Within HSE06 on r²SCAN geometries, a Ga atom (neighbours O at 1.82, 1.85, 1.88 and 1.88 Å; nearest metal Ga at 2.87 Å; 4.81 Å from the defect) at interstitial H (charge 0; as a hydroxyl; nearest metals Ga at 2.1 Å, Ga at 2.4 Å, Ga at 2.6 Å, Ga at 2.9 Å and Ga at 3.4 Å) in Ga2O3 with an amorphous structure (remark: a learned potential made the glass; this form is never the stable one in HSE06) is found to have a s-channel spin population in the atom's projector augmented-wave sphere of 0.002 electrons, a p contribution to the atom's net spin in its projector augmented-wave (PAW) sphere of 0.003 electrons and a d-projected spin population within the atomic PAW sphere of 0.002 electrons.

Within DFT-r2SCAN, an In atom (neighbours O at 2.13, 2.16, 2.18, 2.27, 2.28 and 2.31 Å; nearest metal Zn at 3.08 Å; 5.89 Å from the defect) at an O vacancy (charge +1; the missing O was bonded to 2 In and 1 Zn; nearest metals Zn at 2.0 Å, In at 2.0 Å, In at 2.0 Å, In at 3.6 Å and Zn at 3.6 Å) in amorphous In-Zn oxide (In:Zn = 2:1) (remark: a learned potential made the glass; the structure isn't a minimum in HSE06; it may ionize in a larger cell; this form is never the stable one in HSE06) is found to have a s-channel spin population in the atom's projector augmented-wave sphere of 0.002 electrons, a p contribution to the atom's net spin in its projector augmented-wave (PAW) sphere of 0.001 electrons and a d-projected spin population within the atomic PAW sphere of 0.001 electrons.

Within DFT-r2SCAN, an In atom (neighbours O at 2.10, 2.12, 2.14, 2.20 and 2.23 Å; nearest metal Zn at 3.01 Å; 3.61 Å from the defect) at an O vacancy holding one H (charge 0; as H on metal; the missing O was bonded to 1 In, 1 Ga and 1 Zn; nearest metals Ga at 1.7 Å, Zn at 1.9 Å, Zn at 2.9 Å, In at 3.1 Å and In at 3.6 Å) in amorphous InGaZnO4 of low density (5.24 g/cm³) (remark: a learned potential made the glass; it may ionize in a larger cell) is found to have a s-channel spin population in the atom's projector augmented-wave sphere of 0.007 electrons, a p contribution to the atom's net spin in its projector augmented-wave (PAW) sphere of 0.001 electrons and a d-projected spin population within the atomic PAW sphere of 0.000 electrons.

Within LAK on r²SCAN geometries, an O atom (neighbours Zn at 1.94 Å (which has 4 O), In at 2.11 Å (5 O), In at 2.17 Å (6 O), In at 2.17 Å (6 O); 2.59 Å from the defect) at interstitial H (charge 0; as H on metal; nearest metals Zn at 1.7 Å, In at 2.7 Å, In at 2.7 Å, In at 2.8 Å and In at 3.0 Å) in amorphous In-Ga-Zn oxide (In:Ga:Zn = 4:1:1) (remark: a learned potential made the glass; this form is never the stable one in HSE06) is found to have a s-channel spin population in the atom's projector augmented-wave sphere of 0.003 electrons and a p contribution to the atom's net spin in its projector augmented-wave (PAW) sphere of 0.051 electrons.

Within DFT-r2SCAN, a Ga atom (neighbours O at 1.85, 1.91 and 1.92 Å; nearest metal Ga at 3.11 Å; 1.71 Å from the defect) with the most spin in its sphere at an O vacancy (charge +1; the missing O was bonded to 1 In, 2 Ga and 1 Zn; nearest metals Ga at 1.7 Å, Zn at 2.2 Å, In at 2.6 Å, Ga at 2.8 Å and Ga at 3.1 Å) in amorphous In-Ga-Zn-O (In:Ga:Zn = 1:3:6) (remark: a learned potential made the glass; this form is never the stable one in HSE06) is found to have a s-channel spin population in the atom's projector augmented-wave sphere of 0.117 electrons, a p contribution to the atom's net spin in its projector augmented-wave (PAW) sphere of 0.093 electrons and a d-projected spin population within the atomic PAW sphere of 0.006 electrons.

A Ga atom (neighbours O at 1.79, 1.88 and 1.89 Å; nearest metal Ga at 2.73 Å; 2.04 Å from the defect) with the most spin in its sphere at an O vacancy (charge +1; the missing O was bonded to 3 Ga; nearest metals Ga at 1.8 Å, Ga at 2.0 Å, Ga at 2.2 Å, In at 3.3 Å and Ga at 3.4 Å) in non-crystalline In-Ga oxide of metal composition In:Ga = 1:2 was studied in HSE06 on r²SCAN geometries (remark: a learned potential made the glass; this form is never the stable one in HSE06), where its s-channel spin population in the atom's projector augmented-wave sphere equals 0.086 electrons, its p contribution to the atom's net spin in its projector augmented-wave (PAW) sphere equals 0.101 electrons and its d-projected spin population within the atomic PAW sphere equals 0.009 electrons.

A Zn atom (neighbours O at 1.90, 1.99 and 2.05 Å; nearest metal Zn at 2.66 Å; 2.17 Å from the defect) with the most spin in its sphere at an O vacancy (charge +1; the missing O was bonded to 1 In and 3 Zn; nearest metals Zn at 2.0 Å, Zn at 2.2 Å, In at 2.4 Å, Zn at 2.8 Å and Zn at 3.4 Å) in non-crystalline In-Zn oxide of metal composition In:Zn = 1:3 was studied in DFT-r2SCAN (remark: a learned potential made the glass; it may ionize in a larger cell; this form is never the stable one in HSE06), where its s-channel spin population in the atom's projector augmented-wave sphere equals 0.064 electrons, its p contribution to the atom's net spin in its projector augmented-wave (PAW) sphere equals 0.051 electrons and its d-projected spin population within the atomic PAW sphere equals -0.005 electrons.

An In atom (neighbours O at 2.10, 2.10, 2.10 and 2.10 Å; nearest metal Ga at 3.26 Å; 3.96 Å from the defect) at an O vacancy holding one H (charge 0; as H on metal; the missing O was bonded to 3 In; nearest metals In at 2.1 Å, In at 2.1 Å, In at 3.1 Å, In at 3.7 Å and Ga at 3.7 Å) in amorphous In-Ga-Zn oxide (In:Ga:Zn = 10:1:1) was studied in DFT-r2SCAN (remark: a learned potential made the glass; it may ionize in a larger cell; this form is never the stable one in HSE06), where its s-channel spin population in the atom's projector augmented-wave sphere equals 0.006 electrons, its p contribution to the atom's net spin in its projector augmented-wave (PAW) sphere equals 0.001 electrons and its d-projected spin population within the atomic PAW sphere equals 0.000 electrons.

Within HSE06 on r²SCAN geometries, an In atom (neighbours O at 2.09, 2.12, 2.19, 2.28 and 2.32 Å; nearest metal Zn at 2.91 Å; 2.0 Å from the defect) at an O vacancy (charge +1; the missing O was bonded to 2 In and 1 Zn; nearest metals In at 1.9 Å, In at 2.0 Å, Zn at 2.1 Å, Zn at 3.4 Å and Zn at 3.4 Å) in non-crystalline In-Zn oxide of metal composition In:Zn = 1:1 (remark: a learned potential made the glass; it may ionize in a larger cell; this form is never the stable one in HSE06) is found to have a s-channel spin population in the atom's projector augmented-wave sphere of 0.024 electrons, a p contribution to the atom's net spin in its projector augmented-wave (PAW) sphere of 0.018 electrons and a d-projected spin population within the atomic PAW sphere of 0.008 electrons.

Within DFT-r2SCAN, an O atom (neighbours Ga at 1.84 Å (which has 4 O), Zn at 1.95 Å (3 O), In at 2.10 Å (5 O); 2.49 Å from the defect) at an O vacancy holding two H (charge +1; as two H on metals; the missing O was bonded to 4 Zn; nearest metals Zn at 1.8 Å, Zn at 1.9 Å, Zn at 1.9 Å, Zn at 2.1 Å and Ga at 3.5 Å) in amorphous In-Ga-Zn-O (In:Ga:Zn = 5:1:6) (remark: a learned potential made the glass; the structure isn't a minimum in HSE06; this form is never the stable one in HSE06) is found to have a s-channel spin population in the atom's projector augmented-wave sphere of 0.002 electrons and a p contribution to the atom's net spin in its projector augmented-wave (PAW) sphere of 0.030 electrons.

A Ga atom (neighbours O at 1.82, 1.83 and 1.90 Å; H at 2.20 Å; nearest metal Zn at 2.74 Å; 1.72 Å from the defect) with the most spin in its sphere at an O vacancy holding one H (charge 0; as H on metal; the missing O was bonded to 1 In, 2 Ga and 1 Zn; nearest metals Ga at 1.7 Å, In at 1.8 Å, Ga at 2.1 Å, Zn at 2.6 Å and Zn at 3.6 Å) in amorphous In-Ga-Zn oxide (In:Ga:Zn = 1:2:1) was studied in LAK on r²SCAN geometries (remark: a learned potential made the glass; this form is never the stable one in HSE06), where its s-channel spin population in the atom's projector augmented-wave sphere equals 0.072 electrons, its p contribution to the atom's net spin in its projector augmented-wave (PAW) sphere equals 0.098 electrons and its d-projected spin population within the atomic PAW sphere equals 0.013 electrons.

An O atom (neighbours Ga at 1.87 Å (which has 4 O), Ga at 2.00 Å (4 O), In at 2.32 Å (6 O), In at 2.39 Å (5 O); 2.94 Å from the defect) at an O vacancy (charge +1; the missing O was bonded to 1 In and 2 Ga; nearest metals In at 2.0 Å, Ga at 2.0 Å, Ga at 3.1 Å, Ga at 3.1 Å and Ga at 3.5 Å) in non-crystalline In-Ga oxide of metal composition In:Ga = 1:5 was studied in HSE06 on r²SCAN geometries (remark: a learned potential made the glass; this form is never the stable one in HSE06), where its s-channel spin population in the atom's projector augmented-wave sphere equals 0.011 electrons and its p contribution to the atom's net spin in its projector augmented-wave (PAW) sphere equals 0.054 electrons.

An In atom (neighbours O at 2.08, 2.12, 2.14, 2.17 and 2.18 Å; nearest metal Zn at 3.05 Å; 5.16 Å from the defect) at an O vacancy (charge +1; the missing O was bonded to 3 Zn; nearest metals Zn at 1.7 Å, Zn at 1.8 Å, Zn at 2.1 Å, Zn at 2.9 Å and Zn at 3.2 Å) in amorphous In-Zn oxide (In:Zn = 1:2) was studied in DFT-r2SCAN (remark: a learned potential made the glass; it may ionize in a larger cell; this form is never the stable one in HSE06), where its s-channel spin population in the atom's projector augmented-wave sphere equals 0.003 electrons, its p contribution to the atom's net spin in its projector augmented-wave (PAW) sphere equals 0.003 electrons and its d-projected spin population within the atomic PAW sphere equals 0.001 electrons.

An O atom (neighbours Ga at 1.79 Å (which has 3 O), In at 2.08 Å (6 O), In at 2.15 Å (5 O); 2.95 Å from the defect) at an O vacancy (charge +1; the missing O was bonded to 1 In and 2 Ga; nearest metals In at 1.5 Å, Ga at 1.8 Å, Ga at 3.5 Å, Ga at 3.5 Å and In at 3.5 Å) in non-crystalline In-Ga oxide of metal composition In:Ga = 1:1 was studied in LAK on r²SCAN geometries (remark: a learned potential made the glass; this form is never the stable one in HSE06), where its s-channel spin population in the atom's projector augmented-wave sphere equals 0.003 electrons and its p contribution to the atom's net spin in its projector augmented-wave (PAW) sphere equals 0.058 electrons.

Within LAK on r²SCAN geometries, an In atom (neighbours O at 2.07, 2.16, 2.26, 2.29 and 2.60 Å; nearest metal Zn at 2.97 Å; 1.76 Å from the defect) with the most spin in its sphere at an O vacancy (charge +1; the missing O was bonded to 2 In and 2 Zn; nearest metals In at 1.8 Å, Zn at 1.8 Å, Zn at 2.4 Å, In at 2.4 Å and Zn at 3.7 Å) in amorphous In-Ga-Zn-O (In:Ga:Zn = 2:1:3) (remark: a learned potential made the glass; it may ionize in a larger cell; this form is never the stable one in HSE06) is found to have a s-channel spin population in the atom's projector augmented-wave sphere of 0.117 electrons, a p contribution to the atom's net spin in its projector augmented-wave (PAW) sphere of 0.085 electrons and a d-projected spin population within the atomic PAW sphere of 0.003 electrons.

Within LAK on r²SCAN geometries, an In atom (neighbours O at 2.07, 2.11, 2.16, 2.25 and 2.37 Å; nearest metal Zn at 3.15 Å; 6.42 Å from the defect) at an O vacancy holding one H (charge 0; as H on metal; the missing O was bonded to 3 Ga; nearest metals Ga at 1.8 Å, Ga at 2.0 Å, Ga at 2.3 Å, In at 2.9 Å and Zn at 3.1 Å) in amorphous In-Ga-Zn oxide (In:Ga:Zn = 1:4:1) (remark: a learned potential made the glass; the structure isn't a minimum in HSE06; this form is never the stable one in HSE06) is found to have a s-channel spin population in the atom's projector augmented-wave sphere of 0.001 electrons, a p contribution to the atom's net spin in its projector augmented-wave (PAW) sphere of 0.001 electrons and a d-projected spin population within the atomic PAW sphere of 0.000 electrons.